Simulation summary

Crystal  Space group  Theory  Result
PdAu2Sn2Sb2  C2/m  r2SCAN  absolute value of the nuclear quadrupole coupling constant of gold 103 MHz; highest ν_NQR(Au) 51.4 MHz
Hf3Mn2Au  P4/mmm  r2SCAN  absolute value of the nuclear quadrupole coupling constant of gold 238 MHz; highest ν_NQR(Au) 119 MHz
Mg3IrGa3Ge2  P-62m  r2SCAN  absolute value of the nuclear quadrupole coupling constant of iridium 244 MHz; highest ν_NQR(Ir) 122 MHz
Ca2CoPt3Ge4  P-4m2  r2SCAN  absolute value of the nuclear quadrupole coupling constant of cobalt 23.7 MHz; highest ν_NQR(Co) 5.08 MHz
YRh2IrC  P4/mmm  r2SCAN  absolute value of the nuclear quadrupole coupling constant of iridium 240 MHz; highest ν_NQR(Ir) 120 MHz
SrIr4Sn6  I-42m  r2SCAN  absolute value of the nuclear quadrupole coupling constant of iridium 154 MHz; highest ν_NQR(Ir) 82.5 MHz
MgIr4Si6  I-42m  r2SCAN  absolute value of the nuclear quadrupole coupling constant of iridium 100 MHz; highest ν_NQR(Ir) 54.1 MHz
CaAu3  P63/mmc  r2SCAN  absolute value of the nuclear quadrupole coupling constant of gold 152 MHz; highest ν_NQR(Au) 78.9 MHz